Calculated properties

LDA predicts that BaCa (#221) has a volume per atom of 46 A^3/atom.